{"compound": "TlFeO₃", "space_group": "R-3c", "system": "spins antiparallel between neighbouring (0001) planes", "method": "PBE", "total magnetic moment per atom [μB per atom]": 0.00}